Simulation summary

S at the Σ5 (001) twist grain boundary in fcc Cu, substituting on the most compressed Cu site, one solute atom per 0.64 nm² by r2SCAN meta-GGA (remark: this method missed its lab check) -> energy change on moving the solute from a substitutional site in bulk Cu to the segregation site 0.00 eV